Computed values

reaction Ir(EtCp)* → Ir(cyclo[C(CHCH3)CHCHCHCH])* + H* on Si-terminated IrSi(011) (axes b < a < c) by optB88-vdW//rev-vdW-DF2 (remark: the same calculation in rev-vdW-DF2 missed its lab check; the barrier may be too low, as DFT didn't follow the whole path) → activation energy from the adsorbed reactant 0.81 eV
rs-MgO (16-f.u. supercell, 4 Mg replaced with Be), one quasi-random cell, (001) film at -1% biaxial strain, space group P1, pseudocubic axes a ≤ b, single domain at 0 K and fixed strain by r2SCAN+rVV10 with PBEsol's Born charges and ε∞ (remark: not checked against measurements; r2SCAN+rVV10 misses the rise in permittivity seen in real (Be,Mg)O films) → effective out-of-plane k value over ±1 MV/cm 10.8, P<sub>ind</sub> normal to the film (E = 1 MV/cm, stiffer sense) 0.86 μC cm⁻², stored energy density at an out-of-plane field of 1 MV/cm in the stiffer direction 0.43 J/cm³